DFT results

Compound & Symmetry & Theory & Remark & Formation enthalpy [eV atom⁻¹] \\
\hline
tantalum sulfide (TaS5) & P21/m & mBEEF & doubtful: it includes the strain energy of another functional's geometry & -0.39 \\
Pd2NiSn4 & R-3m & HSE06 & doubtful: it includes the strain energy of another functional's geometry & -0.42 \\
Sr2Sc2Ag2Te3Se3 & Amm2 & AM05 & - & -1.21 \\
La3In2Ga2 intermetallic & C2/m & HSE06 & doubtful: it includes the strain energy of another functional's geometry & -0.68 \\
zirconium niobium cobalt germanide (ZrNb2Co4Ge4) & Immm & r2SCAN & - & -0.41 \\
LaZn3Al & I4mm & r2SCAN-L & doubtful: it includes the strain energy of another functional's geometry & -0.42 \\
Hf4ZrSe8Te2 & Cm & rVV10 & - & -1.18 \\
MgCd3HgSeTe4 & Cm & MACE-MPA-0+D3(BJ) (machine-learned potential) & - & -0.42 \\
lithium ruthenium oxide (LiRuO3) & C2/m & OFR2 & doubtful: the cell isn't fully relaxed & -1.36 \\
Ni4AgAl5 intermetallic & P4/mmm & optB86b-vdW & doubtful: it includes the strain energy of another functional's geometry & -0.55 \\
CdBe2HgTe4 & I-42m & PET-MAD-S 1.6 (machine-learned potential) & - & -0.40 \\
YScRuAg & P4mm & PET-OMat-S (machine-learned potential) & - & -0.43 \\
IrSbTe & P213 & PBEsol & - & -0.44 \\
Pd7Au5 intermetallic & C2/m & PBEsol & - & -0.04 \\
pyrite-type SnN2 & - & PET-MAD-S 1.6 (machine-learned potential) & - & 0.30 \\
Co3Cu2 intermetallic & R-3m & r2SCAN+rVV10 & doubtful: it includes the strain energy of another functional's geometry & 0.09 \\